| formula | symmetry | method | result |
|---|---|---|---|
| tetragonal As2CuDy | No. 129 | DFT-r2SCAN | dysprosium 5d density of states at the Fermi energy per eV per dysprosium atom 0.15; copper 3d density of states at the Fermi energy per eV per copper atom 0.10; arsenic 4s density of states at the Fermi energy per eV per arsenic atom 0.024; arsenic 4p density of states at the Fermi energy per eV per arsenic atom 0.25 |
| rhombohedral Ni9ScSr2 | No. 166 | DFT-r2SCAN | strontium 4d density of states at the Fermi energy per eV per strontium atom 0.23; scandium 3d density of states at the Fermi energy per eV per scandium atom 0.31; nickel 3d density of states at the Fermi energy per eV per nickel atom 0.62 |
| orthorhombic B7FeNb3 | No. 63 | DFT-r2SCAN | niobium 4d density of states at the Fermi energy per eV per niobium atom 0.43; iron 3d density of states at the Fermi energy per eV per iron atom 0.79; boron 2p density of states at the Fermi energy per eV per boron atom 0.077 |
| Sr2PdAu | P21/m | DFT-r2SCAN | strontium 4d density of states at the Fermi energy per eV per strontium atom 0.39; palladium 4d density of states at the Fermi energy per eV per palladium atom 0.087; gold 5d density of states at the Fermi energy per eV per gold atom 0.031 |
| cubic Ag2ScZn | No. 216 | DFT-r2SCAN | scandium 3d density of states at the Fermi energy per eV per scandium atom 1.68; silver 4d density of states at the Fermi energy per eV per silver atom 0.062; zinc 3d density of states at the Fermi energy per eV per zinc atom 0.012 |
| rhombohedral CuGa4Pd2Sr | No. 166 | DFT-r2SCAN | strontium 4d density of states at the Fermi energy per eV per strontium atom 0.42; palladium 4d density of states at the Fermi energy per eV per palladium atom 0.20; copper 3d density of states at the Fermi energy per eV per copper atom 0.10; gallium 4s density of states at the Fermi energy per eV per gallium atom 0.050; gallium 4p density of states at the Fermi energy per eV per gallium atom 0.37 |
| rhombohedral CaLa3Pd8 | No. 160 | DFT-r2SCAN | calcium 3d density of states at the Fermi energy per eV per calcium atom 0.18; lanthanum 5d density of states at the Fermi energy per eV per lanthanum atom 0.52; lanthanum 4f density of states at the Fermi energy per eV per lanthanum atom 0.055; palladium 4d density of states at the Fermi energy per eV per palladium atom 0.19 |
| Ca2IrSn8 | P4/mmm | DFT-r2SCAN | calcium 3d density of states at the Fermi energy per eV per calcium atom 0.17; iridium 5d density of states at the Fermi energy per eV per iridium atom 0.22; tin 5s density of states at the Fermi energy per eV per tin atom 0.050; tin 5p density of states at the Fermi energy per eV per tin atom 0.20 |